O6Sn5Zn (Pm), two-dimensional (2D) nanosheet, number of layers: 2 by r²SCAN+D3(BJ) => cleavage energy 0.45 J/m²
hcp nickel, (11-20)-oriented surface, 6.2 Å thick film by PBE (remark: doubtful) => density of states within about 0.2 eV of the Fermi level 1.788 states/eV per atom
GeSe2 (I-42d), (110) surface, 12.9 Å film by PBE => ionization potential 6.12 eV
SiGe (R-3m), neutral Ge vacancy, 64-atom cell by PBEsol => mean outward shift of the defect site's first shell of neighbours -0.327 Å, largest shift of a host atom 0.330 Å
GeO4Ti (Cmmm), (010)-oriented surface, 6.5 Å thick film by PBEsol => ionization potential 7.88 eV
rocksalt scandium(III) nitride by PW91 (remark: doubtful: it includes the strain energy of another functional's geometry) => formation energy -1.97 eV per atom [measured: formation enthalpy = -75 kcal/mol, or -1.63 eV/atom (298 K)]
Ge2Hf3 (P4/mbm), neutral N interstitial (N_i), Hf-rich limit, 30-atom supercell by RPBE (remark: doubtful: it includes the strain energy of another functional's geometry) => formation energy -2.04 eV
GaNbO4 (Cmmm), (010) surface, 13.4 Å film by r2SCAN => surface energy 0.38 J/m²
L10 FeNi (P4/mmm), (101)-oriented surface, 16.5 Å thick film by SevenNet-0 (machine-learned potential) => surface energy 1.79 J/m²
pyrite-type zinc disulfide, (001)-oriented surface, 6.0 Å thick film by PW91 => electron affinity 3.72 eV
GeSiN2O (P21), (100) surface, 14.4 Å film by r²SCAN+rVV10 => ionization potential 7.06 eV
BN (boron nitride) (F-43m), substitutional Si impurity at the B site (Si_B), site fraction 1/27 by PBE => substitution energy 5.09 eV
NbO8Ti3 (Cmmm), neutral vacancy on the O sublattice (V_O) (site 3 of 3), 24-atom supercell by r2SCAN => density of states within about 0.4 eV of the Fermi level 0.418 states/eV per atom
Cl2KNa (R-3m), neutral O interstitial (O_i), 28-atom cell, chemical potentials of the pure elements by PBE => formation energy 1.20 eV
Pt2Si (diplatinum silicide) (P-62m) by r2SCAN => density of states within about 0.2 eV of the Fermi level 0.199 states/eV per atom
GaH3 (Fd-3m) by PBE (remark: doubtful) => volume 12.6 Å³ per atom